Relaxed structures from a DFT study of Ta at the Σ9 (114)[1-10] symmetric tilt grain boundary in fcc Cu

They can include metastable forms and reference structures, such as a clean host or a free molecule. Learned potentials proposed many of the starting structures, and made any amorphous part.

A periodic cell (Cu215Ta), relaxed in r2SCAN with the first 32 atoms held:
216
Lattice="10.1135 0 0 5.0567 10.727 0 0 0 22.9923" pbc="T T T"
Cu 5.689 7.987 0.037
Cu 8.217 7.987 0.037
Cu 10.745 7.987 0.037
Cu 13.273 7.987 0.037
Cu 3.16 4.641 0.603
Cu 5.689 4.641 0.603
Cu 8.217 4.641 0.603
Cu 10.745 4.641 0.603
Cu 0.632 0.581 1.017
Cu 3.16 0.581 1.017
Cu 5.689 0.581 1.017
Cu 8.217 0.581 1.017
Cu 4.425 6.601 1.585
Cu 6.953 6.601 1.585
Cu 9.481 6.601 1.585
Cu 12.009 6.601 1.585
Cu 0.632 1.237 21.408
Cu 3.16 1.237 21.408
Cu 5.689 1.237 21.408
Cu 8.217 1.237 21.408
Cu 4.425 5.945 21.976
Cu 6.953 5.945 21.976
Cu 9.481 5.945 21.976
Cu 12.009 5.945 21.976
Cu 6.953 10.004 22.389
Cu 9.481 10.004 22.389
Cu 12.009 10.004 22.389
Cu 14.538 10.004 22.389
Cu 1.896 2.623 22.955
Cu 4.425 2.623 22.955
Cu 6.953 2.623 22.955
Cu 9.481 2.623 22.955
Cu 4.423 9.211 2.011
Cu 6.954 9.211 2.01
Cu 9.484 9.211 2.012
Cu 12.011 9.211 2.012
Cu 3.163 2.745 2.142
Cu 5.692 2.746 2.144
Cu 8.218 2.746 2.144
Cu 10.746 2.745 2.141
Cu 3.164 5.032 3.022
Cu 5.695 5.031 3.02
Cu 8.212 5.03 3.019
Cu 10.743 5.032 3.021
Cu 1.898 0.838 3.158
Cu 4.428 0.835 3.16
Cu 6.955 0.836 3.16
Cu 9.481 0.836 3.16
Cu 5.689 7.467 3.569
Cu 8.216 7.467 3.569
Cu 10.747 7.464 3.575
Cu 13.273 7.465 3.575
Cu 1.898 3.265 4.213
Cu 4.43 3.259 4.221
Cu 6.955 3.261 4.228
Cu 9.479 3.259 4.221
Cu 5.693 9.761 4.295
Cu 8.219 9.761 4.295
Cu 10.749 9.76 4.303
Cu 13.276 9.76 4.303
Cu 4.435 5.728 5.027
Cu 6.956 5.728 5.039
Cu 9.477 5.727 5.027
Cu 12.012 5.728 5.033
Cu 3.161 1.414 5.242
Cu 10.752 1.414 5.242
Cu 5.693 1.411 5.253
Cu 8.22 1.41 5.253
Cu 4.434 8.042 5.732
Cu 6.957 8.037 5.731
Cu 9.48 8.043 5.732
Cu 12.014 8.044 5.737
Cu 3.166 3.946 6.238
Cu 10.749 3.945 6.238
Cu 5.689 3.957 6.255
Cu 8.225 3.958 6.255
Cu 6.958 10.346 6.436
Cu 9.479 10.361 6.435
Cu 12.014 10.359 6.445
Cu 14.549 10.36 6.435
Cu 3.176 6.315 7.166
Cu 5.7 6.322 7.183
Cu 8.216 6.323 7.183
Cu 10.74 6.313 7.166
Cu 1.902 2.08 7.269
Cu 4.427 2.104 7.276
Cu 6.959 2.11 7.277
Cu 9.489 2.103 7.277
Cu 5.706 8.616 7.901
Cu 8.215 8.617 7.899
Cu 10.738 8.629 7.892
Cu 13.295 8.631 7.893
Cu 12.016 4.47 8.327
Cu 4.424 4.527 8.355
Cu 6.96 4.526 8.35
Cu 9.495 4.525 8.356
Cu 0.636 0.31 8.46
Cu 3.168 0.31 8.46
Cu 5.692 0.33 8.459
Cu 8.224 0.33 8.461
Cu 3.166 2.582 9.364
Cu 5.692 2.605 9.361
Cu 8.222 2.605 9.362
Cu 10.75 2.582 9.363
Cu 4.488 6.872 9.489
Cu 6.96 6.87 9.502
Cu 9.431 6.873 9.49
Ta 12.015 6.868 9.504
Cu 6.96 9.468 9.899
Cu 9.493 9.466 9.9
Cu 12.016 9.516 9.91
Cu 14.541 9.468 9.903
Cu 3.175 4.718 10.522
Cu 10.751 4.716 10.523
Cu 5.704 4.754 10.504
Cu 8.22 4.754 10.505
Cu 0.636 0.685 10.886
Cu 3.169 0.685 10.886
Cu 5.69 0.706 10.894
Cu 8.227 0.706 10.895
Cu 5.699 8.135 11.489
Cu 8.222 8.134 11.488
Cu 10.753 8.162 11.519
Cu 13.281 8.161 11.518
Cu 1.903 2.683 11.563
Cu 4.43 2.698 11.563
Cu 6.959 2.712 11.553
Cu 9.488 2.697 11.563
Cu 4.424 6.108 12.084
Cu 6.962 6.104 12.098
Cu 9.501 6.107 12.084
Cu 12.019 6.094 12.127
Cu 6.958 10.16 12.538
Cu 12.015 10.179 12.549
Cu 14.547 10.173 12.55
Cu 9.482 10.174 12.55
Cu 3.163 4.121 13.089
Cu 5.691 4.135 13.072
Cu 8.227 4.134 13.072
Cu 10.754 4.119 13.088
Cu 3.163 1.52 13.54
Cu 5.695 1.524 13.537
Cu 8.221 1.523 13.537
Cu 10.753 1.52 13.539
Cu 4.442 7.99 13.668
Cu 6.96 7.985 13.66
Cu 9.477 7.989 13.667
Cu 12.017 7.987 13.673
Cu 4.429 5.696 14.518
Cu 6.959 5.694 14.519
Cu 9.489 5.695 14.517
Cu 12.015 5.691 14.545
Cu 5.699 9.897 14.679
Cu 8.218 9.897 14.679
Cu 10.75 9.894 14.675
Cu 13.28 9.894 14.676
Cu 1.902 3.268 15.087
Cu 4.433 3.265 15.081
Cu 6.958 3.265 15.072
Cu 9.484 3.264 15.081
Cu 5.698 7.462 15.736
Cu 8.22 7.462 15.736
Cu 10.748 7.463 15.734
Cu 13.282 7.463 15.734
Cu 1.9 0.973 15.819
Cu 4.428 0.971 15.815
Cu 6.957 0.971 15.818
Cu 9.485 0.97 15.815
Cu 5.695 4.996 16.541
Cu 8.22 4.996 16.54
Cu 3.171 4.993 16.55
Cu 10.744 4.993 16.551
Cu 4.428 9.319 16.755
Cu 6.956 9.319 16.76
Cu 9.483 9.319 16.756
Cu 12.012 9.317 16.756
Cu 3.165 2.684 17.253
Cu 5.692 2.687 17.251
Cu 8.22 2.687 17.25
Cu 10.747 2.684 17.253
Cu 4.428 6.77 17.753
Cu 6.957 6.768 17.758
Cu 9.483 6.77 17.753
Cu 12.012 6.768 17.752
Cu 0.634 0.373 17.957
Cu 3.16 0.373 17.957
Cu 5.689 0.373 17.954
Cu 8.218 0.373 17.953
Cu 4.429 4.399 18.694
Cu 6.955 4.399 18.688
Cu 9.481 4.398 18.694
Cu 12.012 4.397 18.69
Cu 5.688 8.623 18.776
Cu 8.217 8.623 18.776
Cu 10.745 8.623 18.775
Cu 13.273 8.622 18.774
Cu 1.896 2.106 19.422
Cu 4.425 2.104 19.418
Cu 6.953 2.105 19.418
Cu 9.482 2.104 19.419
Cu 3.16 6.197 19.838
Cu 5.688 6.197 19.839
Cu 8.218 6.196 19.84
Cu 10.746 6.197 19.838
Cu 6.951 10.397 19.969
Cu 9.481 10.397 19.968
Cu 12.008 10.399 19.966
Cu 14.536 10.397 19.968
Cu 4.422 8.109 20.85
Cu 6.952 8.11 20.849
Cu 9.48 8.108 20.85
Cu 12.007 8.111 20.849
Cu 3.162 3.848 20.981
Cu 5.691 3.847 20.981
Cu 8.218 3.846 20.982
Cu 10.747 3.848 20.982

A periodic cell (Cu215Ta), relaxed in r2SCAN with the first 32 atoms held:
216
Lattice="10.1135 0 0 5.0567 10.727 0 0 0 22.9923" pbc="T T T"
Cu 5.689 7.987 0.037
Cu 8.217 7.987 0.037
Cu 10.745 7.987 0.037
Cu 13.273 7.987 0.037
Cu 3.16 4.641 0.603
Cu 5.689 4.641 0.603
Cu 8.217 4.641 0.603
Cu 10.745 4.641 0.603
Cu 0.632 0.581 1.017
Cu 3.16 0.581 1.017
Cu 5.689 0.581 1.017
Cu 8.217 0.581 1.017
Cu 4.425 6.601 1.585
Cu 6.953 6.601 1.585
Cu 9.481 6.601 1.585
Cu 12.009 6.601 1.585
Cu 0.632 1.237 21.408
Cu 3.16 1.237 21.408
Cu 5.689 1.237 21.408
Cu 8.217 1.237 21.408
Cu 4.425 5.945 21.976
Cu 6.953 5.945 21.976
Cu 9.481 5.945 21.976
Cu 12.009 5.945 21.976
Cu 6.953 10.004 22.389
Cu 9.481 10.004 22.389
Cu 12.009 10.004 22.389
Cu 14.538 10.004 22.389
Cu 1.896 2.623 22.955
Cu 4.425 2.623 22.955
Cu 6.953 2.623 22.955
Cu 9.481 2.623 22.955
Cu 4.426 9.214 2.008
Cu 6.952 9.214 2.008
Cu 9.483 9.214 2.015
Cu 12.008 9.214 2.015
Cu 3.167 2.747 2.143
Cu 5.691 2.748 2.145
Cu 8.215 2.748 2.143
Cu 10.748 2.745 2.139
Cu 3.168 5.034 3.023
Cu 5.691 5.036 3.028
Cu 8.214 5.034 3.024
Cu 10.747 5.037 3.012
Cu 1.897 0.84 3.157
Cu 4.427 0.84 3.163
Cu 6.953 0.84 3.163
Cu 9.483 0.84 3.157
Cu 5.689 7.469 3.578
Cu 8.208 7.47 3.559
Cu 10.745 7.47 3.565
Cu 13.285 7.471 3.558
Cu 1.897 3.267 4.208
Cu 4.429 3.268 4.228
Cu 6.953 3.268 4.229
Cu 9.486 3.267 4.209
Cu 5.691 9.762 4.299
Cu 8.214 9.767 4.298
Cu 10.747 9.765 4.308
Cu 13.282 9.766 4.298
Cu 4.426 5.742 5.047
Cu 6.96 5.744 5.047
Cu 9.484 5.718 5.023
Cu 12.017 5.72 5.023
Cu 3.156 1.426 5.242
Cu 8.228 1.424 5.241
Cu 10.749 1.407 5.245
Cu 5.692 1.419 5.253
Cu 9.463 8.035 5.714
Cu 12.034 8.037 5.713
Cu 4.437 8.053 5.747
Cu 6.948 8.055 5.746
Cu 10.751 3.9 6.23
Cu 3.161 3.958 6.249
Cu 8.226 3.957 6.249
Cu 5.694 3.972 6.253
Cu 9.472 10.373 6.444
Cu 12.026 10.374 6.445
Cu 6.95 10.366 6.453
Cu 14.548 10.366 6.453
Cu 10.753 6.219 7.133
Cu 3.149 6.34 7.197
Cu 5.696 6.339 7.193
Cu 8.241 6.338 7.197
Cu 1.907 2.088 7.285
Cu 4.43 2.114 7.278
Cu 6.957 2.114 7.279
Cu 9.481 2.089 7.285
Cu 5.694 8.625 7.935
Cu 8.163 8.63 7.94
Cu 13.339 8.63 7.941
Ta 10.751 8.584 7.955
Cu 4.426 4.539 8.339
Cu 6.963 4.538 8.339
Cu 9.486 4.5 8.345
Cu 12.019 4.501 8.346
Cu 0.637 0.317 8.486
Cu 3.169 0.327 8.487
Cu 8.218 0.327 8.489
Cu 5.693 0.378 8.511
Cu 3.171 2.612 9.364
Cu 8.216 2.613 9.364
Cu 10.75 2.598 9.361
Cu 5.693 2.654 9.373
Cu 9.466 6.836 9.516
Cu 12.04 6.837 9.518
Cu 4.44 6.875 9.498
Cu 6.95 6.873 9.497
Cu 6.95 9.492 9.948
Cu 14.556 9.492 9.95
Cu 9.458 9.52 9.988
Cu 12.048 9.52 9.989
Cu 3.179 4.767 10.5
Cu 5.696 4.809 10.488
Cu 8.215 4.769 10.5
Cu 10.754 4.77 10.49
Cu 0.636 0.727 10.918
Cu 3.152 0.742 10.928
Cu 5.695 0.741 10.927
Cu 8.236 0.743 10.929
Cu 1.898 2.755 11.543
Cu 9.49 2.757 11.542
Cu 5.696 8.081 11.484
Cu 8.219 8.079 11.48
Cu 10.752 8.078 11.458
Cu 13.287 8.079 11.481
Cu 4.432 2.746 11.554
Cu 6.955 2.747 11.554
Cu 4.426 6.07 12.125
Cu 6.965 6.07 12.124
Cu 9.49 6.064 12.121
Cu 12.016 6.064 12.121
Cu 6.961 10.128 12.522
Cu 9.483 10.146 12.54
Cu 12.016 10.145 12.54
Cu 14.538 10.128 12.523
Cu 3.165 4.113 13.109
Cu 5.693 4.123 13.103
Cu 8.223 4.113 13.109
Cu 10.751 4.117 13.109
Cu 3.163 1.514 13.527
Cu 5.694 1.509 13.529
Cu 8.224 1.513 13.527
Cu 10.751 1.509 13.515
Cu 4.432 7.971 13.661
Cu 6.962 7.971 13.661
Cu 9.494 7.973 13.651
Cu 12.013 7.974 13.651
Cu 4.431 5.686 14.545
Cu 6.958 5.685 14.545
Cu 9.487 5.689 14.542
Cu 12.015 5.689 14.542
Cu 5.694 9.889 14.66
Cu 8.222 9.885 14.673
Cu 10.75 9.884 14.672
Cu 13.279 9.886 14.672
Cu 1.901 3.255 15.093
Cu 4.433 3.253 15.092
Cu 6.957 3.254 15.092
Cu 9.488 3.255 15.093
Cu 5.695 7.461 15.736
Cu 8.225 7.464 15.733
Cu 10.751 7.462 15.735
Cu 13.278 7.465 15.733
Cu 1.899 0.961 15.811
Cu 4.427 0.96 15.814
Cu 6.957 0.96 15.812
Cu 9.486 0.961 15.81
Cu 3.164 4.988 16.554
Cu 5.694 4.987 16.558
Cu 8.223 4.988 16.554
Cu 10.75 4.99 16.556
Cu 4.429 9.317 16.753
Cu 6.954 9.317 16.754
Cu 9.484 9.315 16.756
Cu 12.012 9.316 16.755
Cu 3.164 2.678 17.256
Cu 5.692 2.677 17.258
Cu 8.219 2.678 17.255
Cu 10.748 2.677 17.255
Cu 4.426 6.768 17.752
Cu 6.958 6.768 17.753
Cu 9.483 6.768 17.755
Cu 12.013 6.768 17.754
Cu 0.632 0.369 17.955
Cu 3.16 0.368 17.956
Cu 5.689 0.368 17.956
Cu 8.217 0.368 17.955
Cu 4.426 4.395 18.697
Cu 6.956 4.394 18.697
Cu 9.484 4.394 18.696
Cu 12.011 4.394 18.696
Cu 5.688 8.621 18.774
Cu 8.216 8.622 18.774
Cu 10.745 8.622 18.774
Cu 13.274 8.622 18.773
Cu 1.896 2.102 19.421
Cu 4.425 2.102 19.422
Cu 6.953 2.101 19.421
Cu 9.48 2.102 19.421
Cu 3.16 6.195 19.84
Cu 5.69 6.197 19.835
Cu 8.218 6.195 19.84
Cu 10.746 6.197 19.838
Cu 6.951 10.396 19.968
Cu 9.48 10.396 19.969
Cu 12.008 10.396 19.969
Cu 14.537 10.396 19.969
Cu 4.423 8.109 20.849
Cu 6.952 8.108 20.849
Cu 9.481 8.109 20.849
Cu 12.008 8.109 20.849
Cu 3.162 3.847 20.986
Cu 5.69 3.847 20.983
Cu 8.218 3.846 20.985
Cu 10.747 3.848 20.982

A periodic cell (Cu215Ta), relaxed in r2SCAN with the first 32 atoms held:
216
Lattice="10.1135 0 0 5.0567 10.727 0 0 0 22.9923" pbc="T T T"
Cu 5.689 7.987 0.037
Cu 8.217 7.987 0.037
Cu 10.745 7.987 0.037
Cu 13.273 7.987 0.037
Cu 3.16 4.641 0.603
Cu 5.689 4.641 0.603
Cu 8.217 4.641 0.603
Cu 10.745 4.641 0.603
Cu 0.632 0.581 1.017
Cu 3.16 0.581 1.017
Cu 5.689 0.581 1.017
Cu 8.217 0.581 1.017
Cu 4.425 6.601 1.585
Cu 6.953 6.601 1.585
Cu 9.481 6.601 1.585
Cu 12.009 6.601 1.585
Cu 0.632 1.237 21.408
Cu 3.16 1.237 21.408
Cu 5.689 1.237 21.408
Cu 8.217 1.237 21.408
Cu 4.425 5.945 21.976
Cu 6.953 5.945 21.976
Cu 9.481 5.945 21.976
Cu 12.009 5.945 21.976
Cu 6.953 10.004 22.389
Cu 9.481 10.004 22.389
Cu 12.009 10.004 22.389
Cu 14.538 10.004 22.389
Cu 1.896 2.623 22.955
Cu 4.425 2.623 22.955
Cu 6.953 2.623 22.955
Cu 9.481 2.623 22.955
Cu 4.425 9.21 2.011
Cu 6.954 9.21 2.01
Cu 9.482 9.211 2.011
Cu 12.011 9.21 2.011
Cu 3.16 2.746 2.14
Cu 5.691 2.744 2.132
Cu 8.221 2.745 2.14
Cu 10.747 2.746 2.141
Cu 3.159 5.035 3.024
Cu 5.69 5.034 3.021
Cu 8.222 5.034 3.024
Cu 10.747 5.036 3.027
Cu 1.899 0.833 3.155
Cu 4.428 0.836 3.156
Cu 6.953 0.836 3.156
Cu 9.482 0.833 3.155
Cu 5.689 7.467 3.57
Cu 8.219 7.467 3.573
Cu 10.746 7.467 3.576
Cu 13.271 7.467 3.573
Cu 1.899 3.259 4.212
Cu 4.432 3.256 4.202
Cu 6.949 3.256 4.202
Cu 9.482 3.259 4.212
Cu 5.692 9.76 4.296
Cu 8.225 9.76 4.3
Cu 10.749 9.762 4.302
Cu 13.273 9.76 4.299
Cu 4.429 5.736 5.032
Cu 6.956 5.736 5.032
Cu 9.486 5.735 5.047
Cu 12.012 5.735 5.046
Cu 3.17 1.41 5.241
Cu 8.216 1.41 5.241
Cu 10.749 1.411 5.236
Cu 5.693 1.413 5.251
Cu 4.429 8.046 5.735
Cu 6.957 8.046 5.734
Cu 9.489 8.046 5.745
Cu 12.012 8.046 5.745
Cu 3.179 3.945 6.212
Cu 5.694 3.948 6.229
Cu 8.208 3.945 6.213
Cu 10.75 3.947 6.227
Cu 6.962 10.359 6.431
Cu 9.489 10.362 6.448
Cu 12.013 10.361 6.449
Cu 14.54 10.359 6.432
Cu 3.176 6.331 7.176
Cu 5.695 6.319 7.169
Cu 8.214 6.332 7.176
Cu 10.751 6.329 7.203
Cu 1.907 2.094 7.259
Cu 4.428 2.107 7.28
Cu 6.961 2.107 7.279
Cu 9.484 2.094 7.258
Cu 5.698 8.604 7.897
Cu 8.22 8.637 7.897
Cu 10.754 8.633 7.909
Cu 13.288 8.636 7.897
Cu 4.439 4.522 8.32
Cu 6.952 4.522 8.32
Cu 9.466 4.506 8.29
Cu 12.039 4.506 8.29
Cu 0.639 0.291 8.435
Cu 3.167 0.336 8.468
Cu 5.696 0.334 8.469
Cu 8.225 0.336 8.467
Cu 10.751 2.559 9.331
Cu 3.153 2.627 9.372
Cu 5.695 2.611 9.358
Cu 8.234 2.627 9.372
Cu 12.054 6.909 9.45
Cu 4.45 6.893 9.475
Cu 6.944 6.893 9.475
Cu 9.452 6.909 9.45
Cu 6.966 9.478 9.893
Cu 9.497 9.482 9.91
Cu 12.011 9.483 9.91
Cu 14.541 9.478 9.893
Cu 3.217 4.815 10.474
Cu 5.697 4.765 10.478
Cu 8.176 4.816 10.472
Ta 10.752 4.822 10.524
Cu 0.638 0.68 10.871
Cu 3.178 0.701 10.889
Cu 5.695 0.715 10.891
Cu 8.213 0.701 10.889
Cu 10.753 8.035 11.443
Cu 4.43 2.724 11.543
Cu 6.96 2.724 11.543
Cu 5.696 8.15 11.481
Cu 8.217 8.132 11.476
Cu 13.289 8.13 11.476
Cu 1.895 2.682 11.575
Cu 9.497 2.681 11.574
Cu 4.47 6.105 12.101
Cu 6.925 6.106 12.101
Cu 9.393 6.122 12.198
Cu 12.114 6.119 12.199
Cu 9.495 10.145 12.518
Cu 12.005 10.144 12.518
Cu 6.961 10.169 12.532
Cu 14.539 10.168 12.532
Cu 3.165 4.117 13.084
Cu 5.696 4.125 13.082
Cu 8.227 4.117 13.082
Cu 10.752 4.135 13.125
Cu 3.176 1.512 13.534
Cu 5.694 1.528 13.52
Cu 8.212 1.511 13.534
Cu 10.75 1.515 13.551
Cu 4.422 7.99 13.654
Cu 6.97 7.99 13.654
Cu 9.5 8.014 13.683
Cu 12.006 8.014 13.683
Cu 4.425 5.697 14.523
Cu 6.967 5.696 14.523
Cu 9.49 5.696 14.575
Cu 12.014 5.696 14.576
Cu 5.694 9.89 14.668
Cu 8.222 9.907 14.672
Cu 10.751 9.927 14.671
Cu 13.279 9.906 14.672
Cu 1.909 3.26 15.102
Cu 4.431 3.269 15.079
Cu 6.961 3.269 15.078
Cu 9.481 3.26 15.102
Cu 5.695 7.468 15.725
Cu 8.22 7.471 15.736
Cu 13.282 7.47 15.736
Cu 1.898 0.967 15.821
Cu 4.427 0.981 15.821
Cu 6.957 0.981 15.822
Cu 9.486 0.967 15.821
Cu 10.751 7.479 15.753
Cu 5.694 5.003 16.54
Cu 3.175 4.992 16.559
Cu 8.213 4.992 16.559
Cu 10.751 4.984 16.569
Cu 4.428 9.32 16.754
Cu 6.955 9.32 16.754
Cu 9.482 9.332 16.754
Cu 12.014 9.331 16.754
Cu 3.166 2.684 17.262
Cu 5.692 2.694 17.25
Cu 8.218 2.683 17.262
Cu 10.748 2.677 17.264
Cu 4.43 6.775 17.753
Cu 6.953 6.774 17.753
Cu 9.482 6.769 17.756
Cu 12.015 6.769 17.756
Cu 0.632 0.367 17.96
Cu 3.159 0.375 17.959
Cu 5.69 0.38 17.958
Cu 8.219 0.374 17.959
Cu 4.43 4.401 18.695
Cu 6.953 4.401 18.695
Cu 9.482 4.396 18.701
Cu 12.015 4.396 18.701
Cu 5.689 8.625 18.776
Cu 8.218 8.625 18.773
Cu 10.745 8.625 18.77
Cu 13.273 8.625 18.773
Cu 1.896 2.103 19.424
Cu 4.426 2.107 19.424
Cu 6.951 2.107 19.423
Cu 9.482 2.103 19.424
Cu 3.162 6.199 19.839
Cu 5.69 6.2 19.838
Cu 8.217 6.199 19.839
Cu 10.746 6.197 19.838
Cu 6.953 10.396 19.97
Cu 9.48 10.398 19.968
Cu 12.007 10.398 19.968
Cu 14.536 10.396 19.971
Cu 4.423 8.11 20.85
Cu 6.953 8.11 20.85
Cu 9.481 8.11 20.848
Cu 12.007 8.11 20.848
Cu 3.162 3.848 20.985
Cu 5.69 3.85 20.985
Cu 8.218 3.848 20.984
Cu 10.746 3.848 20.987

A periodic cell (Cu215Ta), relaxed in r2SCAN with the first 32 atoms held:
216
Lattice="10.1135 0 0 5.0567 10.727 0 0 0 22.9923" pbc="T T T"
Cu 5.689 7.987 0.037
Cu 8.217 7.987 0.037
Cu 10.745 7.987 0.037
Cu 13.273 7.987 0.037
Cu 3.16 4.641 0.603
Cu 5.689 4.641 0.603
Cu 8.217 4.641 0.603
Cu 10.745 4.641 0.603
Cu 0.632 0.581 1.017
Cu 3.16 0.581 1.017
Cu 5.689 0.581 1.017
Cu 8.217 0.581 1.017
Cu 4.425 6.601 1.585
Cu 6.953 6.601 1.585
Cu 9.481 6.601 1.585
Cu 12.009 6.601 1.585
Cu 0.632 1.237 21.408
Cu 3.16 1.237 21.408
Cu 5.689 1.237 21.408
Cu 8.217 1.237 21.408
Cu 4.425 5.945 21.976
Cu 6.953 5.945 21.976
Cu 9.481 5.945 21.976
Cu 12.009 5.945 21.976
Cu 6.953 10.004 22.389
Cu 9.481 10.004 22.389
Cu 12.009 10.004 22.389
Cu 14.538 10.004 22.389
Cu 1.896 2.623 22.955
Cu 4.425 2.623 22.955
Cu 6.953 2.623 22.955
Cu 9.481 2.623 22.955
Cu 4.425 9.215 2.008
Cu 6.953 9.215 2.008
Cu 9.482 9.213 2.009
Cu 12.01 9.214 2.01
Cu 3.164 2.748 2.142
Cu 5.69 2.747 2.141
Cu 8.218 2.748 2.142
Cu 10.748 2.748 2.14
Cu 3.162 5.037 3.023
Cu 5.69 5.033 3.015
Cu 8.218 5.037 3.023
Cu 10.746 5.038 3.021
Cu 1.899 0.842 3.155
Cu 4.426 0.84 3.157
Cu 6.954 0.84 3.157
Cu 9.481 0.842 3.155
Cu 5.689 7.474 3.563
Cu 8.218 7.478 3.567
Cu 10.745 7.475 3.569
Cu 13.273 7.478 3.567
Cu 1.896 3.267 4.214
Cu 4.428 3.265 4.217
Cu 6.953 3.265 4.216
Cu 9.484 3.266 4.213
Cu 5.691 9.769 4.292
Cu 8.221 9.77 4.298
Cu 10.748 9.768 4.301
Cu 13.274 9.77 4.298
Cu 4.433 5.744 5.025
Cu 6.951 5.745 5.024
Cu 9.481 5.751 5.027
Cu 12.016 5.751 5.027
Cu 3.164 1.419 5.244
Cu 5.692 1.414 5.245
Cu 8.22 1.419 5.244
Cu 10.749 1.418 5.24
Cu 4.43 8.058 5.725
Cu 6.955 8.059 5.726
Cu 9.489 8.058 5.741
Cu 12.01 8.059 5.74
Cu 3.166 3.968 6.228
Cu 5.693 3.972 6.234
Cu 8.22 3.968 6.227
Cu 10.75 3.984 6.221
Cu 6.952 10.371 6.435
Cu 9.485 10.366 6.447
Cu 12.016 10.366 6.447
Cu 14.548 10.37 6.436
Cu 3.179 6.34 7.154
Cu 8.211 6.341 7.152
Cu 10.752 6.338 7.167
Cu 5.695 6.35 7.173
Cu 1.891 2.137 7.256
Cu 4.431 2.124 7.264
Cu 6.958 2.124 7.263
Cu 9.498 2.137 7.256
Cu 5.696 8.645 7.897
Cu 8.204 8.645 7.885
Cu 10.754 8.63 7.929
Cu 13.303 8.643 7.887
Cu 4.432 4.543 8.32
Cu 6.959 4.543 8.319
Cu 9.482 4.538 8.313
Cu 12.023 4.538 8.313
Cu 3.137 0.373 8.436
Cu 8.253 0.373 8.436
Cu 0.638 0.359 8.465
Cu 5.695 0.351 8.45
Cu 3.166 2.635 9.344
Cu 8.222 2.635 9.344
Cu 5.695 2.62 9.35
Cu 10.75 2.661 9.354
Cu 9.447 6.88 9.403
Cu 12.061 6.879 9.406
Cu 4.448 6.889 9.459
Cu 6.946 6.89 9.458
Cu 6.943 9.508 9.902
Cu 9.423 9.543 9.85
Cu 12.082 9.545 9.852
Cu 14.564 9.508 9.904
Cu 3.179 4.799 10.462
Cu 5.697 4.786 10.464
Cu 8.216 4.801 10.46
Cu 10.754 4.878 10.457
Cu 3.149 0.743 10.89
Cu 5.695 0.7 10.894
Cu 8.241 0.744 10.891
Cu 0.638 0.756 10.898
Cu 8.18 8.08 11.442
Ta 10.752 8.077 11.395
Cu 13.325 8.083 11.445
Cu 4.433 2.743 11.525
Cu 6.956 2.743 11.525
Cu 1.903 2.782 11.521
Cu 9.487 2.782 11.523
Cu 5.696 8.088 11.451
Cu 4.451 6.059 12.115
Cu 6.943 6.058 12.115
Cu 9.438 6.017 12.16
Cu 12.071 6.019 12.16
Cu 6.948 10.137 12.506
Cu 14.552 10.14 12.507
Cu 9.46 10.161 12.529
Cu 12.041 10.163 12.531
Cu 3.186 4.08 13.122
Cu 5.694 4.108 13.098
Cu 8.202 4.081 13.121
Cu 10.752 4.103 13.118
Cu 3.156 1.515 13.523
Cu 5.694 1.524 13.512
Cu 8.233 1.516 13.525
Cu 10.751 1.51 13.503
Cu 4.443 7.971 13.649
Cu 6.95 7.97 13.648
Cu 9.457 7.965 13.671
Cu 12.049 7.966 13.671
Cu 4.431 5.682 14.542
Cu 6.957 5.681 14.542
Cu 9.484 5.674 14.563
Cu 12.019 5.675 14.563
Cu 10.751 9.878 14.643
Cu 5.695 9.892 14.658
Cu 8.207 9.888 14.665
Cu 13.295 9.888 14.666
Cu 6.952 3.25 15.104
Cu 1.9 3.252 15.103
Cu 4.438 3.25 15.104
Cu 9.491 3.252 15.102
Cu 5.694 7.461 15.732
Cu 10.751 7.458 15.736
Cu 1.899 0.961 15.813
Cu 4.429 0.954 15.803
Cu 6.957 0.954 15.803
Cu 9.488 0.961 15.814
Cu 8.21 7.455 15.751
Cu 13.292 7.456 15.751
Cu 3.169 4.985 16.564
Cu 5.694 4.985 16.561
Cu 8.219 4.983 16.563
Cu 10.751 4.985 16.571
Cu 9.482 9.315 16.742
Cu 12.014 9.315 16.742
Cu 4.43 9.318 16.752
Cu 6.954 9.318 16.752
Cu 3.166 2.672 17.258
Cu 5.693 2.673 17.264
Cu 8.22 2.671 17.258
Cu 10.75 2.673 17.263
Cu 4.434 6.764 17.764
Cu 6.95 6.764 17.764
Cu 9.483 6.766 17.756
Cu 12.013 6.766 17.756
Cu 5.69 0.362 17.948
Cu 0.633 0.365 17.956
Cu 3.163 0.364 17.956
Cu 8.217 0.363 17.956
Cu 4.426 4.392 18.702
Cu 6.957 4.391 18.702
Cu 9.482 4.39 18.703
Cu 12.014 4.391 18.703
Cu 5.689 8.623 18.772
Cu 8.217 8.622 18.772
Cu 10.745 8.623 18.767
Cu 13.274 8.622 18.772
Cu 1.897 2.099 19.423
Cu 4.425 2.097 19.422
Cu 6.954 2.097 19.421
Cu 9.481 2.098 19.423
Cu 3.161 6.197 19.839
Cu 5.69 6.191 19.847
Cu 8.218 6.197 19.839
Cu 10.746 6.195 19.837
Cu 6.952 10.395 19.97
Cu 9.482 10.395 19.968
Cu 12.006 10.394 19.967
Cu 14.537 10.395 19.971
Cu 4.424 8.108 20.848
Cu 6.951 8.108 20.849
Cu 9.482 8.109 20.849
Cu 12.007 8.109 20.848
Cu 3.161 3.845 20.986
Cu 5.69 3.844 20.983
Cu 8.218 3.845 20.986
Cu 10.747 3.848 20.988
